cubic Tl2TeCl6 (Fm-3m, No. 225) was studied in r2SCAN meta-GGA, where its D_calc equals 4.76 g/cm3, its energy above the convex hull of competing phases equals -42 meV atom⁻¹ and its cohesive energy Ec equals 2.55 eV per atom.
Within r²SCAN, of the electrons alone, at long wavelengths, trigonal beryllium zirconium nitride BeZrN2 (P3m1, No. 156) is found to have a refractive index of 2.714 and a double refraction of 0.445.
orthorhombic Ga5Sn2As7I2 (Imm2, No. 44) was studied in r²SCAN+rVV10, where its net spin moment equals 0.00 Bohr magnetons per atom.
rhombohedral ordered NaI0.5Br0.5 (R-3m, No. 166) was studied in r²SCAN+rVV10, where its formation energy from the elements equals -1.62 eV per atom.
YP2O6F (I212121) was studied in r²SCAN, of the electrons alone, at long wavelengths, where its refractive index equals 1.593 and its double refraction equals 0.053.
cubic CsHgCl3 (Pm-3m) was studied in HSE06 hybrid DFT, where its calculated bandgap energy equals 0.51 eV.
Within r2SCAN meta-GGA, tetragonal TiGeO4 (I-4m2, No. 119) (remark: without LO-TO splitting) is found to have a highest phonon wavenumber at q = 0 (without LO–TO splitting) of 753 1/cm.
Within r²SCAN+rVV10, tetragonal yttrium iridium carbide Y2IrC2 (I4/mmm, No. 139) is found to have a net spin moment of 0.00 Bohr magnetons per atom.